compound & system & method & remark & s-orbital spin population in the atom's PAW sphere [electrons] & p contribution to the atom's net spin in its projector augmented-wave (PAW) sphere [electrons] & d-orbital spin population in the atom's PAW sphere [electrons] \\
\hline
amorphous InGaZnO4 (cooled at 3 K/ps) & In atom (neighbours O at 2.04, 2.11, 2.18, 2.21 and 2.23 Å; nearest metal Zn at 3.03 Å; 4.99 Å from the defect) at an O vacancy (charge +1; the missing O was bonded to 3 In; nearest metals In at 2.1 Å, In at 2.2 Å, In at 2.3 Å, Zn at 2.9 Å and Ga at 3.4 Å) & HSE06 on r2SCAN geometries & a learned potential made the glass; this form is never the stable one in HSE06 & 0.009 & 0.006 & 0.001 \\